Computed values

- fluorinated (-111) facet of m-HfO2 carrying 18.3 F per nm², one impact of a neutral 50 eV Ar atom, incidence at 75° to the normal, projectile path 0.66 Å from F raised 1.8 Å above the top and 1.29 Å from F raised 1.0 Å above the top, 0 K slab, depths from the highest atom of the host, negative above it: r²SCAN molecular dynamics (remark: one trajectory, not a mean) potential energy gain after 99.2 fs 12.49 eV, potential energy gain after 141.5 fs 10.94 eV, potential energy gain after 389.2 fs 7.71 eV